1. (2×1)-reconstructed silicon (100) surface with one fluorine atom bonded to each dimer atom, one impact of a neutral 75 eV Ar atom, perpendicular incidence, path 1.31 Å from one Si lying 2.5 Å below the top and 0.63 Å from a second Si lying 3.9 Å below the top, slab temperature 0 K, at the time of largest force on the projectile: PBEsol on r2SCAN geometries (remark: not checked against measurements; one trajectory, not a mean) potential energy change ΔE_pot from the resting slab and far-off projectile 31.64 eV